Computed values

When Co3GeN (space group Cmcm) is calculated with DFT-r2SCAN, the Co 3d partial density of states at the Fermi level per eV per Co atom is 0.38, the Ge 4s partial density of states at the Fermi level per eV per Ge atom is 0.010, the Ge 4p partial density of states at the Fermi level per eV per Ge atom is 0.050 and the N 2p partial density of states at the Fermi level per eV per N atom is 0.16.
When MgAuIn (space group P-62m) is calculated with DFT-r2SCAN, the small-sphere absorption in water over the 400–700 nm range is 10 μm²/μm³ and the small-sphere absorption in water over the 700–1350 nm range is 2.2 μm²/μm³.
We ran DFT-r2SCAN on YbTaH7 (space group P21/m) and found that its electronic DOS at the Fermi energy is 0.18 per eV per atom.
When ThMn2Ge2 (space group I4/mmm) is calculated with DFT-r2SCAN, the unscreened intraband plasma energy is 2.36 eV, the minimum unscreened plasma energy over polarizations is 1.98 eV, the energy of the lowest-lying plasmon is 15.71 eV, the solar absorptance α_s (opaque) is 49 %, the luminous transmittance of a 10 nm thick film is 22 % and the width of the photon-energy range with hyperbolic dispersion is 0.00 eV.
We ran r2SCAN+rVV10 on Ti2NbS6 (space group C2/m) and found that its wavelength of the reflectance dip is 430 nm and its dip reflectivity R_dip is 19 %.
We ran DFT-r2SCAN on Ta6MoCr (space group I4/mmm) and found that its ε_2^inter(3 eV) is 19 and its ε_2^inter(5 eV) is 15.
We ran DFT-r2SCAN on MgRh3Al2 (space group P4/mmm) and found that its rhodium 4d occupation number per atom is 8.6, its Rh 4d-band center vs. E_F (occupied states) is -2.66 eV, its aluminum 3p occupation number per atom is 2.1 and its Al 3p-band center vs. E_F (occupied states) is -4.06 eV.
We ran DFT-r2SCAN on TlZn(SO4)Cl (space group P21/c) and found that its thallium 6s occupation number per atom is 2.0, its thallium 6s band centre (filled states only, valence band top at zero) is -2.18 eV, its thallium 6p occupation number per atom is 0.5, its thallium 6p band centre (filled states only, valence band top at zero) is -2.80 eV, its zinc 3d occupation number per atom is 10 and its zinc 3d band centre (filled states only, valence band top at zero) is -4.61 eV.
We ran r2SCAN+rVV10 on C14H12Br2CoO6 (space group C2/c) and found that its density of states effective mass for electrons is 4.3 m_0, its N_C (300 K) is 2.3e+20 cm^-3, its ΔE to next CB (same spin) is 0.00 eV, its E_CBM(opposite spin) − E_CBM is 0.02 eV, its density-of-states mass m_d* for holes is 14 m_0 and its effective density of states at the valence band edge at room temperature is 1.2e+21 cm^-3.
When Ca2AuZn3 (space group Fmmm) is calculated with DFT-r2SCAN, the wavelength of the reflectance dip is 590 nm and the dip reflectivity R_dip is 63 %.
We ran DFT-r2SCAN on V12CoSi3 (space group Pmmm) and found that its enthalpy of formation is -0.42 eV atom⁻¹.
We ran DFT-r2SCAN on RhAuSn4 (space group P4/mmm) and found that its Bader volume averaged over Rh sites is 21.3 Å³, its Bader volume averaged over Au sites is 25.1 Å³ and its Bader volume averaged over Sn sites is 23.0 Å³.